DFT results

Compound  Space group  System  Theory  Remark  ¹⁷⁷Hf principal hyperfine coupling constant (smallest in magnitude) [MHz]  Intermediate-magnitude principal value of the ¹⁷⁷Hf hyperfine tensor [MHz]  ¹⁷⁷Hf A-tensor eigenvalue of largest magnitude [MHz]
monoclinic HfO2  P21/c  W on Hf's site next to Y on Hf's site, charge 0, spin 1/2, about C1 symmetry, nucleus: Hf with 7 O at 2.04 to 2.33 Å, 3.42 Å from the atom with the most spin  hybrid DFT (HSE06)  hardly checked against measurements for such a metal; the isotropic part lacks core polarization  6.26  6.91  8.90